DFT results

## initially clean GaN(101̄0) with 4.1 adsorbed HF molecules per nm², removal of one surface atom as GaF3(g), cell area 0.99 nm²
RPBE//r2SCAN+rVV10 results
remark: not checked against measurements; an upper bound
ΔE_rem (minimum over sites found, any ligands supplied by the surface): 5.23 eV

## O/Cu(111) with 4.6 O atoms nm⁻² adsorbed on the originally clean surface, removal of one surface atom as Cu(g), cell area 0.66 nm²
RPBE//r2SCAN+rVV10 results
remark: not checked against measurements; an upper bound
ΔE_rem (minimum over sites found, any ligands supplied by the surface): 3.78 eV

## Br-exchanged Si(111):H (one H per top Si atom) with 7.8 H per nm² converted to Br, removal of one surface atom as SiBr4(g), cell area 1.15 nm²
rev-vdW-DF2//r2SCAN+rVV10 results
remark: not checked against measurements; an upper bound; its electronic state is in doubt
ΔE_rem (minimum over sites found, any ligands supplied by the surface): 6.15 eV

## O/Al(110) with 26.7 O atoms nm⁻² adsorbed on the originally clean surface, removal of one surface atom as AlO(g), cell area 0.90 nm²
rev-vdW-DF2//r2SCAN+rVV10 results
remark: not checked against measurements; a rebuilt layer, which a real surface needn't reach; an upper bound
ΔE_rem (minimum over sites found, any ligands supplied by the surface): 7.26 eV

## rearranged form of bare C54-TiSi2(001), after adsorbing 5.1 H per nm², removal of one surface atom as SiH4(g), cell area 1.57 nm²
r2SCAN+rVV10 results
remark: not checked against measurements; an upper bound
ΔE_rem (minimum over sites found, any ligands supplied by the surface): 1.60 eV

## rearranged form of amorphous InGaZnO4 with OH, after replacing 5.2 OH per nm² by F, removal of one surface atom as InF3(g), 1.16 nm² cell
r2SCAN+rVV10 results
remark: not checked against measurements; an upper bound; one patch of a glass that a learned potential made
ΔE_rem (minimum over sites found, any ligands supplied by the surface): 5.35 eV

## rearranged, initially bare monoclinic HfO₂(001) surface at an adsorbed HBr coverage of 5.7 nm⁻², removal of one surface atom as H2O(g), cell area 1.05 nm²
rev-vdW-DF2//r2SCAN+rVV10 results
remark: not checked against measurements; a rebuilt layer, which a real surface needn't reach; an upper bound
ΔE_rem (minimum over sites found, any ligands supplied by the surface): 1.00 eV

## Ge(100) slab with O surface coverage of 3.1 atoms per square nanometre, built from the bare p(2×2) surface with buckled dimers, removal of one surface atom as Ge(g), cell area 1.28 nm²
rev-vdW-DF2//r2SCAN+rVV10 results
remark: not checked against measurements; a rebuilt layer, which a real surface needn't reach; an upper bound
ΔE_rem (minimum over sites found, any ligands supplied by the surface): 3.92 eV

## originally adsorbate-free β-Si₃N₄(101̄0) with 3.0 × 10¹⁴ N atoms/cm² each replaced by 3 Cl, removal of one surface atom as SiCl4(g), cell area 1.32 nm²
RPBE//r2SCAN+rVV10 results
remark: not checked against measurements; a rebuilt layer, which a real surface needn't reach; an upper bound; this coverage is unstable against its neighbours, or a lower structure was missed
ΔE_rem (minimum over sites found, any ligands supplied by the surface): 3.67 eV

## m-ZrO₂(1̄11), initially bare, θ(HCl) = 3.0 nm⁻², removal of one surface atom as H2O(g), cell area 1.33 nm²
r2SCAN+rVV10 results
remark: not checked against measurements; an upper bound
ΔE_rem (minimum over sites found, any ligands supplied by the surface): 2.04 eV

## F/Mo(110) with 10.7 F atoms nm⁻² adsorbed on the originally clean surface, removal of one surface atom as MoF6(g), cell area 0.84 nm²
RPBE//r2SCAN+rVV10 results
remark: not checked against measurements; an upper bound
ΔE_rem (minimum over sites found, any ligands supplied by the surface): 4.78 eV

## reconstructed hydroxylated (0001) surface of hexagonal La₂O₃, carrying OH groups, following adsorption of 3.3 HF per nm², removal of one surface atom as H2O(g), cell area 1.20 nm²
r2SCAN+rVV10 results
remark: not checked against measurements; a rebuilt layer, which a real surface needn't reach; an upper bound
ΔE_rem (minimum over sites found, any ligands supplied by the surface): 1.32 eV

## Cl-covered TiN(100) at a coverage of 5.6 Cl atoms/nm², starting from the clean surface, removal of one surface atom as TiCl(g), cell area 0.71 nm²
RPBE//r2SCAN+rVV10 results
remark: not checked against measurements; an upper bound
ΔE_rem (minimum over sites found, any ligands supplied by the surface): 6.43 eV

## initially bare amorphous Al₂O₃ surface at an adsorbed HF coverage of 14.4 nm⁻², removal of one surface atom as AlF3(g), cell area 1.11 nm²
HSE06//r2SCAN+rVV10 results
remark: not checked against measurements; a rebuilt layer, which a real surface needn't reach; an upper bound; one patch of a glass that a learned potential made; the slab may be too thin
ΔE_rem (minimum over sites found, any ligands supplied by the surface): 2.53 eV

## initially bare Ru(10-10), after adsorbing 26.2 O per nm², removal of one surface atom as RuO3(g), 0.92 nm² cell
r2SCAN+rVV10 results
remark: not checked against measurements; a rebuilt layer, which a real surface needn't reach; an upper bound; its electronic state is in doubt; r2SCAN+rVV10's magnetism here may be an artefact
ΔE_rem (minimum over sites found, any ligands supplied by the surface): 6.32 eV

## initially bare W(110), after adsorbing 21.2 O per nm², removal of one surface atom as WO3(g), 0.85 nm² cell
RPBE//r2SCAN+rVV10 results
remark: not checked against measurements; a rebuilt layer, which a real surface needn't reach; an upper bound; this coverage is unstable against its neighbours, or a lower structure was missed
ΔE_rem (minimum over sites found, any ligands supplied by the surface): 3.59 eV